Compound	Symmetry	Functional	Bulk modulus B [GPa]
C₅Nb₅Zr	C2/m, #12	r²SCAN	259
BiO₄Pt₂	I4₁/a, #88	r²SCAN	166
S₈V₅	C2/m, #12	r²SCAN	71
CoF₃	I4₁/a, #88	r2SCAN+U	50